crystal & space group & method & elastic stiffness coefficient c$_{33}$ [GPa] & elastic stiffness coefficient c$_{44}$ [GPa] & VRH Poisson's ratio & longitudinal wave speed c$_{L}$ in a polycrystal [km/s] & transverse sound velocity v$_{t}$ of the polycrystalline aggregate [km/s] & elastic Debye temperature θ$_{D}$ [K] \\
\hline
Cu$_{2}$CdSiS$_{4}$ & I$\bar{4}$2m & r²SCAN & 100.2 & 42.05 & 0.329 & 5.365 & 2.707 & 338.1 \\